- Ru(0001) fully covered with fcc-site H, In atom (bonded to 3 Cl, and to Ru of the surface) of intact adsorbed InCl3, surface coverage 0.99 nm⁻²: r2SCAN+rVV10 bond length d(In-Cl) 2.36 Å, In(adsorbate)-Ru(surface) bond distance 2.90 Å, vertical position with respect to the top non-H surface atom prior to adsorption 3.0 Å